First-principles data

| compound | symmetry | system | functional | remark | work function [eV] |
|---|---|---|---|---|---|
| (10-10) hexagonal Mn-Ga compound Mn₃Ga surface | P6₃/mmc | thickness t = 8.8 Å | HSE06 | not the ground state; doubtful | 4.62 |
| Zr-Ag compound Zr₃Ag₅ | - | (110)-oriented film, around 7 angstroms thick, outermost silver swapped out for magnesium | PBEsol | - | 4.07 |
| (100) tetragonal Pt-In compound Pt₃In surface | I4/mmm | thickness t = 8.1 Å | LDA | - | 5.18 |
| (100) tetragonal La-Ir-Al compound LaIrAl₃ surface | I4mm | thickness t = 10.7 Å | vdW-DF-C09 | - | 3.59 |
| (101) tetragonal Y-Cu-Zn compound YCu₄Zn₂ surface | I4/mmm | thickness t = 3.9 Å | PBEsol | - | 4.55 |
| V-Mo compound V₄Mo | - | (0001)-oriented film, around 9 Å thick, {111} surface in the parent cubic setting | vdW-DF3-opt1 | - | 3.95 |
| (11-20) hexagonal yttrium copper phosphide YCuP surface | P-6m2 | thickness t = 9.7 Å | PBEsol | - | 3.76 |
| Zr3Fe | P4/mmm | (110) surface, 4.5 Å film | r²SCAN | - | 3.84 |
| (010) monoclinic hafnium selenide Hf₂Se₃ surface | P2₁/m | thickness t = 3.7 Å | r²SCAN | - | 4.43 |
| (110) tetragonal Ta-W compound Ta₃W₅ surface | P4/mmm | thickness t = 11.3 Å | r²SCAN | - | 4.80 |
| Mg2Au4AgAl | R-3m | (11-20) surface, 4.5 Å film | HSEsol | - | 4.34 |
| (10-11) trigonal Ir-Co compound IrCo surface | P-3m1 | thickness t = 8.8 Å | HSE06 | doubtful | 4.56 |